First-principles data

- the reaction Ru(C2H5)Cp(CO)2* → Ru(C2H4)Cp(CO)2* + H* on Ru(0001) precovered with 5.0 O per nm², 1.59 nm² cell: rev-vdW-DF2 dTS(C-H), breaking bond 1.60 Å, ν‡ (magnitude of the imaginary frequency, fixed slab) 956 cm^-1, net Bader charge of the adsorbate at the transition state -0.68 e, change in forward activation energy on including zero-point energy -0.15 eV